Simulation summary

When tetragonal RuSn₂ (I4/mcm) is calculated with HSE06, the density of states N(E) averaged over approximately E_F ± 0.2 eV is 0.460 states/eV per atom.

When cubic Cu₃AsS₄ (P4̄3m) (-2% [110] uniaxial strain) is calculated with OFR2, the density of states N(E) averaged over approximately E_F ± 0.2 eV is 0.309 states/eV per atom, the E_strain is 2.213 meV/atom and the tension-positive uniaxial stress is -1.544 GPa.

We ran HSE06 on tetragonal Lu₄Ir₂AgAuC₂ (I4/mmm) and found that its density of states N(E) averaged over approximately E_F ± 0.2 eV is 0.210 states/eV per atom.

We ran PBEsol on tetragonal Fe₆ZnGe (P4/mmm) and found that its density of states N(E) averaged over approximately E_F ± 0.2 eV is 0.561 states/eV per atom, its degree of spin polarisation around E_F is -0.96 %, its VRH shear modulus G is 71.40 GPa, its VRH Young's modulus is 190.4 GPa, its elastic stiffness c11 is 229.5 GPa and its elastic stiffness c12 is 172.1 GPa.